Computed values

[HSE06 ΔSCF on r2SCAN geometries] amorphous multicomponent oxide with In, Ga and Zn cations in a mole ratio of 10:1:1, O atom (neighbours In at 2.07 Å (which has 5 O), In at 2.12 Å (5 O), In at 2.18 Å (6 O), In at 2.22 Å (6 O)), quenched structure 6, no defects (remark: not checked against measurements; a learned potential made the glass): XPS chemical shift ΔEb of the O 1s level relative to its mean in the defect-free film = 0.14 eV
[DD-PBE0 on r2SCAN geometries] one Co atom inserted into a silicon-rich a-SiN:H network containing 13% hydrogen, cell average, taking the minimum-energy configuration from each cell (remark: not checked against measurements; the glass is a bond-switching model; this method may prefer other sites): ε(+/0) − Ev = 1.83 eV, ε(0/−) − Ev = 1.96 eV
[rev-vdW-DF2] Cl/Ge(001)-(2×1) (fully covered apart from the reacting sites), band of the Ge-H stretch of GeH bonded to three Ge (one mode per cell) at the reacting site after the step SiH4(g) → SiH3* + H* (at the two atoms of one dimer (bare Ge and bare Ge)), in-plane cell area of 2.6 nm² (remark: the product may have lower forms): harm. freq. = 2004 cm-1
[r2SCAN ΔSCF on r2SCAN+rVV10 geometries] bare Si0.5Ge0.5(100), with buckled dimers (p(2×2)), O atom (bonded to O, and to Si of the surface) of intact adsorbed O3, coverage 0.82 per nm² (remark: not checked against measurements; one random arrangement of the alloy; at best metastable, as a reacted form is lower): initial-state part of the O 1s XPS chemical shift relative to oxygen bonded to one neighboring oxygen in O₃ vapor = -1.89 eV
[r2SCAN with semicore states] amorphous multicomponent oxide with In, Ga and Zn cations in a mole ratio of 1:2:1, O atom (bonded to 1 In and 2 Ga at 1.84 to 2.13 Å), quenched structure 8, no defects (remark: such values missed their lab check; a learned potential made the glass): ¹⁷O quadrupole coupling constant (C_Q) = 5.64 MHz
[rev-vdW-DF2] bare NiAl(110) surface, ordered monolayer of the carboxylic acid C13H26O2 (R-COOH → RCOO* + ½ H2, R = dodecyl), coverage 4.33 molecules nm⁻², 1 per surface cell (remark: not checked against measurements): grafting energy per molecule from the vapour onto the ungrafted surface (favourable when negative) = -2.48 eV, reaction energy per unit area relative to the uncoated surface and gas-phase molecules (negative = favorable) = -10.7 eV/nm², work function of the bare surface = 4.95 eV
[RPBE-D3//r2SCAN+rVV10] RuCp2 adsorbed on Si(111), with one OH on each top Si atom, intact molecule, surface coverage 0.87 nm^-2 (remark: not checked against measurements; an idealized termination): electronic adsorption energy ΔE_ads, exothermic negative = -0.57 eV
[RPBE//r2SCAN+rVV10] F adsorbed on clean AlN(101̄0), coverage 8.6 nm⁻², surface area of 0.93 nm² per cell (remark: a rebuilt layer, which a real surface needn't reach): vacuum level offset between the modified and unmodified surfaces (modified minus unmodified), referenced to the bulk-like region of the slab = 3.20 eV
[r2SCAN on HSE06 geometries] rutile SnO₂ [P4₂/mnm], point defect Sc(Sn), charge 0, spin 1/2, about Cs symmetry, nucleus: Sn with 6 O at 2.00 to 2.16 Å, 2.16 Å from the atom with the most spin (remark: the isotropic part lacks core polarization): ¹¹⁹Sn isotropic hyperfine parameter = 134 MHz, ¹¹⁹Sn dipolar hyperfine coupling T (A∥ = a_iso + 2T) = 4.43 MHz
[RPBE on r2SCAN geometries] Mo₃Si [Pm3̄n], Wᵢ migration (remark: not checked against measurements): Em (3D) = 1.55 eV, transition-state solution energy of W, highest saddle, vs. elemental bulk W = 8.68 eV, relative energy of the true interstitial configuration, referenced to the most stable configuration with the atom on a host site = 0.87 eV, migration barrier for purely interstitial diffusion, without occupying a host lattice site = 1.02 eV
[r²SCAN] V_Si near the interface of HfO₂-capped SiO₂ on Si(110), Si side of interface 1 (upper Si(110) face adjoining SiO₂), depth 2.8 Å, site with 4 Si neighbors (remark: one site in one model; one charge is only metastable; includes a wider rearrangement of the stack; the same calculation in HSE06 missed its lab check): ε(+1/0) − E_VBM, Si = -0.49 eV
[r2SCAN ΔSCF] rhombohedral perovskite LaAlO₃, point defect Cu(Al), charge -2, atom: O with 1 Al at 1.80 Å, 1 Cu at 2.08 Å and 4 La at 2.40 to 2.88 Å, 2.1 Å from the defect (remark: such values missed their lab check): change in oxygen 1s binding energy from its perfect-crystal value = -0.84 eV, initial-state O 1s binding-energy shift with respect to the pristine crystal = -0.59 eV, final-state contribution to the O 1s core-level shift relative to the perfect crystal = -0.25 eV
[PBEsol ΔSCF on r2SCAN+rVV10 geometries] bare Al(111) surface, F atom (bonded to Mo, and to Al of the surface; one of 3 alike) of intact adsorbed MoF6, surface concentration Γ = 0.91 nm⁻² (remark: not checked against measurements; at best metastable, as a reacted form is lower): F 1s BE shift (after adding the work function of the surface without adsorbates, reference: F attached to Mo in MoF₆ vapor) = -3.63 eV
[HISS] V_S–2F complex near the a-HfO₂/monolayer MoS₂ interface, distance to interface 1 = 1.5 Å, in 1L-MoS₂ (remark: one site in one model; one charge is only metastable; includes a wider rearrangement of the stack; the same calculation in HSE06 missed its lab check): ε(+1/0) − E_VBM (monolayer MoS₂) = -0.78 eV
[r2SCAN+rVV10//rev-vdW-DF2] C₆H₆* → cyclo[CCHCHCHCHCH]* + H* on the Rh(100) surface (remark: the same calculation in rev-vdW-DF2 missed its lab check): forward activation barrier from the adsorbed reactant = 1.39 eV, apparent activation energy relative to the gas-phase reactant = -1.97 eV
[PBEsol ΔSCF on r2SCAN+rVV10 geometries] pristine (1̄11) facet of m-HfO₂, F atom (bonded to Cl, and to Hf of the surface; F-Cl 1.85 Å, F-surface Hf 2.29 Å) of intact adsorbed ClF3, surface concentration Γ = 0.76 nm⁻² (remark: not checked against measurements; at best metastable, as a reacted form is lower; less sure, as electrons probably drifted into a level that the hole pulls down): F 1s core-level binding energy shift ΔEB referenced to F in the 1.71 Å F–Cl bond of the free ClF₃ molecule = -2.10 eV
[rev-vdW-DF2//r2SCAN+rVV10] initially bare MgO(100) in which 8.5 O per nm² have been substituted by S, reaction O(surface) + H2S(g) → S(surface) + H2O(g), surface area of 1.41 nm² per cell (remark: not checked against measurements; a rebuilt layer, which a real surface needn't reach): average reaction energy from zero to this coverage = 0.82 eV, incremental reaction energy, averaged from 5.7 per nm² up to this coverage = 0.95 eV
[optB88-vdW//rev-vdW-DF2] H2O adsorbed on Ru(0001) precovered with 1.9 (MeCp) per nm², 1.59 nm² cell (remark: the same calculation in rev-vdW-DF2 missed its lab check on clean surfaces; the clean surface's cell may differ in width): E_ads − E_ads(clean surface), positive if weaker = 0.07 eV
[HSE06 on r2SCAN geometries] In-Ga-O in the amorphous phase (In:Ga at. ratio 1:5), Ga atom (bonded to 4 O; 2.89 Å from the defect) at an O vacancy holding one H (charge -1; as H on metal; the missing O was bonded to 1 In and 2 Ga; nearest metals Ga at 1.6 Å, In at 1.7 Å, Ga at 2.2 Å, Ga at 3.3 Å and In at 3.4 Å) (remark: such values missed their lab check; a learned potential made the glass; metals trap two of the electrons, and in HSE06 such forms are almost never as stable as charge +1; includes a lasting rearrangement of the glass): nuclear quadrupole coupling constant C_Q of ⁷¹Ga = 7.6 MHz
[r2SCAN+rVV10] amorphous Si₂N₂O terminated with 1.7 NH₂, 3.4 OH and 3.4 NH groups per nm², etch step (*N)(*O)2Si(NH2) + HCl(g) → (*O)2SiCl(NH2) + *NH (HCl breaking the Si-N back bond), reacting Si: initial d(Si-O) = 1.63, 1.64 Å, d(Si-N) = 1.71, 1.72 Å, 1.72 Å bond broken, 1.18 nm² supercell (remark: one patch of a glass that a learned potential made; one site of one small amorphous model; the surface is metastable, as it has a lower form): ΔE_ZPE of the transition state vs. separated reactants = 0.01 eV
[r2SCAN ΔSCF on r2SCAN+rVV10 geometries] SiO₂ (amorphous, 4.1 surface OH per nm²), Ti atom (in a molecule with no bond to the surface; bonded to 4 Br) of intact adsorbed TiBr4, surface concentration Γ = 0.69 nm⁻² (remark: not checked against measurements; one small patch, and a learned potential made the glass; the surface is metastable, as it has a lower form; less sure for a transition metal in a compound): Ti 2p3/2 CLS relative to Ti coordinated to 4 Br in an isolated TiBr₄ molecule = -0.64 eV, initial-state term of ΔEB(Ti 2p3/2) relative to Ti attached to 4 Br in TiBr₄ gas = 0.12 eV, final-state effect on the Ti 2p3/2 core-electron binding energy shift from Ti bonded to 4 Br in gaseous TiBr₄ = -0.76 eV
[HSE06 on r2SCAN geometries] amorphous multicomponent oxide with In, Ga and Zn cations in a mole ratio of 1:4:1, Ga atom (neighbours O at 1.83, 1.85 and 1.86 Å; H at 1.71 Å; nearest metal In at 3.04 Å; 1.71 Å from the defect) at an O vacancy holding one H (charge +1; as H on metal; the missing O was bonded to 2 Ga and 1 Zn; nearest metals Ga at 1.9 Å, Ga at 1.9 Å, Zn at 2.3 Å, Zn at 3.6 Å and Zn at 3.7 Å) (remark: such values missed their lab check; a learned potential made the glass): nuclear quadrupole coupling constant C_Q of ⁷¹Ga = 13.6 MHz, ηQ = 0.72
[rev-vdW-DF2] hydroxylated hexagonal La₂O₃(0001) surface with 10.0 OH/nm², band of the O-H stretch of weakly hydrogen-bonded OH bonded to three La (the higher in wavenumber of 2 such; 2 modes per cell) at the reacting site before the step O-H* + MoO2Cl2 → O-MoO2Cl* + HCl, in-plane cell area of 1.2 nm² (remark: not checked against measurements; one of several forms of this termination): infrared intensity I⊥ (per cell, field perpendicular to the surface plane) = 10 km/mol
[optB88-vdW on rev-vdW-DF2 geometries] 4H-SiC(0001), with one OH on each top Si atom, ordered monolayer of the silanetriol C11H27NO3Si (O-H* + R-Si(OH)3 → O-Si(OH)2R* + H2O, R = 11-aminoundecyl) (remark: this kind of calculation missed its lab check; on the hexagonally stacked one of this polytype's two terraces; the silanes aren't cross-linked): grafting density σ with minimum energy per molecule (σ = 3.49, 4.07 or 4.88) = 4.07 molecules/nm²